First-principles data

Bi$_{4}$Ga$_{2}$Se$_{9}$ [No. 12] by r2SCAN+rVV10 → magnetic moment 0.00 Bohr magnetons per atom